Calculated properties

At the B3LYP-D4/C-PCM level, Si-Ge bond oxidation in an aqueous medium with ClO⁻ as the oxidant (SiGe represented by a SiH$_2$(GeH$_3$)-GeH$_3$ cluster) (stepwise oxidation mechanism, 3 additional explicit waters, etchant concentration 1 mol/L) (remark: this method missed its lab check; ωB97M-V's barriers for Ge and SiGe are far above those from measured etch rates) shows a ΔG at 25 °C from the lower to the upper of the two points defining the ωB97M-V barrier of 53.8 kJ/mol.
At the r2SCAN meta-GGA level, Sn-doped, O-deficient polar orthorhombic Pca2_1 ZrO$_2$ with Sn on 6.25% of cation sites and uncompensated vacancies on 3.12% of O sites (fully relaxed Zr$_{30}$Sn$_2$O$_{62}$ supercell, one special quasi-random structure) (remark: not checked against measurements) shows a unit-cell dimension a of 5.309 angstrom, a cell parameter b of 5.059 angstrom and a lattice constant c of 5.115 angstrom.
At the r²SCAN-D4//ωB97X-D3(BJ) level, gaseous RhOBr (name: bromooxorhodium) (remark: the singlet is spin-contaminated, so the true gap is probably about twice this) shows a singlet–triplet electronic energy gap (E$_S$ − E$_T$) of 0.21 eV.
At the r2SCAN meta-GGA level, O$_{\mathrm{i}}$ in TiSi$_2$ (Cmcm, orthorhombic) (at 1 bar O$_2$, assuming no compound formation) (remark: not checked against measurements; beyond the dilute limit, so only a formal value) shows a base-10 logarithm of the solid solubility of oxygen at 100 °C in atoms per matrix atom of 3.8, a base-10 logarithm of the solid solubility of oxygen at 400 °C in atoms per matrix atom of -0.1 and a base-10 logarithm of the solid solubility of oxygen at 800 °C in atoms per matrix atom of -1.9.
According to r²SCAN-D4//ωB97X-D3(BJ), the gas-phase dissociative electron attachment e⁻ + ZrI3 → ZrI2⁻ + I (remark: not checked against measurements; includes a large, rough spin-orbit shift; a ground state's spin is unsure) has a 0 K thermochemical threshold energy of 2.23 eV.
At the r2SCAN meta-GGA level, the (0001) I2 intrinsic stacking fault in CdS (P6$_3$mc, hexagonal) (2% in-plane biaxial compression, periodic images 48 Å apart) (remark: not checked against measurements) shows a calculated band gap reduction of 0.014 eV, a valence band maximum relative to that of the perfect crystal of 0.002 eV and a conduction band offset relative to the perfect crystal (positive upward) of -0.011 eV.
At the ωB97M-V/C-PCM//B3LYP-D4 level, aqueous acid attack by H$_3$O⁺ on cluster-modeled Ta$_2$O$_5$ (TaO(OH)$_2$-OTaO(OH)$_2$) with hydrolytic Ta-O bond rupture (4 additional explicit water molecules, 1 M etchant, hydrolysis) (remark: this method missed its lab check; the metal has fewer neighbors than in many solids, so may react far more easily than its film; the metal may hold too few waters; ωB97M-V's barriers on metals are below measured ones; forms with a further bridge, which can be much lower, were left out) shows an overall free-energy barrier ΔG‡ (25 °C, largest climb from the reactants or any earlier minimum) of 95.5 kJ/mol and a lg(k/s⁻¹) per bond from Eyring theory at 25 °C and c(etchant) = 1 mol/L of -3.9.
According to r²SCAN-D4//ωB97X-D3(BJ), the gas-phase dissociative electron attachment e⁻ + SiI(NMe2)2 → Si(NMe2)2 + I⁻ (remark: not checked against measurements) has a 0 K thermochemical threshold energy of -1.23 eV.
According to rev-vdW-DF2, AlH(N(CH$_3$)$_3$) adsorbate on the Al/Sc-terminated (111) surface of Al$_3$Sc has a q$_{ads}$ (Bader) of -0.35 e, a ΔWF on adsorption, 1.16 nm² per adsorbate of -1.75 eV and a highest adsorbate normal-mode frequency (harmonic approximation) of 3043 cm⁻¹.
According to harmonic transition-state theory on RPBE//rev-vdW-DF2, the reaction Ta((CH3)3CN)(N(CH3)2)(NH)* → Ta((CH3)3CN)(N(CH3)2)* + NH* on N-terminated ε-TaN(10-11) has a lg(k$_{fwd}$/s⁻¹) at 200 °C of -0.6, a lg(k$_{fwd}$/s⁻¹) at 300 °C of 1.7, a lg(k$_{fwd}$/s⁻¹) at 400 °C of 3.3 and a log10 k$_b$ (s⁻¹ per site, unit coverages) at 300 °C of 6.5.
At the r²SCAN+rVV10 level, a single Ir adatom on a (1×1) Ir monolayer on Ru(0001) (remark: this method missed its lab check on metal adatoms; the added element's arrangement is assumed) shows an adsorption energy relative to the free atom (negative = bound) of -5.368 eV.
According to CCSD(T)//PBE0-D3(BJ), the gas-phase reaction ZrCl3(NHiPr) → ZrCl3(NH2) + propene (remark: not checked against measurements) has a ΔH‡ (298 K), one step of 286.7 kJ/mol.